{"compound": "Ge diffusion in bulk hcp Ru", "method": "r²SCAN", "remark": "this method missed its lab check", "energy difference between substitutional Ge and the most stable state of Ge there [eV]": 0.00, "energy of substitutional Ge paired with an Ru-site vacancy, relative to the lowest-energy Ge state there [eV]": 2.39}